Task: estimate the r²SCAN shifted to the HSE06 gap result for BaCu2EuF2S2 in #99.
Answer: refractive index perpendicular to the c axis at 589 nm 2.42 and c-axis refractive index at 589 nm 2.25